Q: What does r2SCAN give for In₄PSb₃ in P4̄m2?
A: The shear modulus (Hill average) is 24.35 GPa, the Young's modulus (Hill average) is 62.53 GPa, the elastic constant C11 is 85.51 GPa, the elastic constant C12 is 21.92 GPa, the elastic constant C13 is 37.33 GPa and the elastic constant C33 is 70.00 GPa.